| Formula | Symmetry | System | Theory | Remark | Result |
|---|---|---|---|---|---|
| RbBi5Te8 | C2/m | Bi vacancy, site 4i at 0.2 0 0.85 | HSE06 | - | (+3/+1) CTL above the VBM 0.21 eV; (+3/+1) CTL below the CBM 0.97 eV; (+1/-1) CTL above the VBM 0.52 eV; (+1/-1) CTL below the CBM 0.65 eV; (-1/-3) CTL above the VBM 0.60 eV; (-1/-3) CTL below the CBM 0.57 eV |
| Ba4Sb4Ti | #137 | Ti vacancy (VTi) | r2SCAN+rVV10 with HSE06 band edges | further charges may be stable | (+2/0) CTL above the VBM 0.21 eV; (+2/0) CTL below the CBM 0.88 eV; (0/-2) CTL above the VBM 0.66 eV; (0/-2) CTL below the CBM 0.42 eV; (-2/-4) CTL above the VBM 0.86 eV; (-2/-4) CTL below the CBM 0.23 eV |
| BiCa2O6V | #36 | antisite Bi on the Ca sublattice (Bi_Ca) | HSE06 | - | (+1/0) CTL above the VBM 2.77 eV; (+1/0) CTL below the CBM 1.43 eV; (0/-1) CTL above the VBM 4.14 eV; (0/-1) CTL below the CBM 0.06 eV |
| γ-O7Si2Y2 | - | Al-on-Si substitution (AlSi) | HSE06 | further charges may be stable | (0/-1) CTL above the VBM 1.00 eV; (0/-1) CTL below the CBM 5.72 eV |
| GeSiS4 | I-4 | F on S's site | r2SCAN with HSE06 band edges | - | (+1/0) CTL above the VBM 1.74 eV; (+1/0) CTL below the CBM 1.84 eV; (0/-1) CTL above the VBM 2.10 eV; (0/-1) CTL below the CBM 1.48 eV |
| Bi2Te3 | #12 | Bi vacancy (VBi), Wyckoff site 4i, x = 0.02, y = 0, z = 0.29 | HSE06 | further charges may be stable | (+1/-1) CTL above the VBM 0.49 eV; (+1/-1) CTL below the CBM 0.05 eV; (-1/-3) CTL above the VBM 0.49 eV; (-1/-3) CTL below the CBM 0.04 eV |
| BaYAgSe3 | Cmcm | Zr on Y's site | r2SCAN+rVV10 with HSE06 band edges | further charges may be stable | (+1/0) CTL above the VBM 1.42 eV; (+1/0) CTL below the CBM 0.66 eV |
| Be2Ge2AsP3 | C2 | Al on Ge's site | r2SCAN with HSE06 band edges | - | (0/-1) CTL above the VBM 0.04 eV; (0/-1) CTL below the CBM 1.45 eV |
| BiBrO2Sr | #63 | Br vacancy (VBr) | HSE06 | further charges may be stable | (+1/0) CTL above the VBM 3.33 eV; (+1/0) CTL below the CBM 0.93 eV; (0/-1) CTL above the VBM 3.90 eV; (0/-1) CTL below the CBM 0.36 eV |
| Nd(SO4)(OH) | P21/c | F on O's site, site 4e at 0.24 0.59 0.04 | r2SCAN with HSE06 band edges | 4f levels left out | (+1/-1) CTL above the VBM 4.97 eV; (+1/-1) CTL below the CBM 2.42 eV |
| 4H-CSi | #186 | pair made of F at an interstitial site and a B-on-Si substitution (F_i–B_Si) | HSE06 | B_Si–F_i can rearrange into a lower defect | (0/-2) CTL above the VBM 2.21 eV; (0/-2) CTL below the CBM 0.93 eV |
| AsGa | - | pair made of a Si-on-As substitution and a Si-on-As substitution (SiAs–SiAs) | HSE06 | - | (0/-1) CTL above the VBM 0.11 eV; (0/-1) CTL below the CBM 1.24 eV; (-1/-2) CTL above the VBM 0.33 eV; (-1/-2) CTL below the CBM 1.01 eV |
| NaP15 | #2 | H at an interstitial site (H_i) | r2SCAN+rVV10 with HSE06 band edges | - | (+1/-1) CTL above the VBM 1.47 eV; (+1/-1) CTL below the CBM 0.57 eV |
| BaMgO7Te2 | #40 | Te vacancy (VTe) | HSE06 | - | (+3/+1) CTL above the VBM 0.53 eV; (+3/+1) CTL below the CBM 3.28 eV; (+1/0) CTL above the VBM 1.62 eV; (+1/0) CTL below the CBM 2.19 eV |
| Ag2HgS2SnTe2 | #5 | Sr-on-Ag substitution (SrAg) | HSE06 | - | (+1/0) CTL above the VBM 0.65 eV; (+1/0) CTL below the CBM 0.00 eV |
| C-type O3Sc2 | - | pair made of a Sc vacancy and an O vacancy (VSc–VO) | r2SCAN | the host may rearrange around v_O–v_Sc(+2) | (+2/-1) CTL above the VBM 0.58 eV |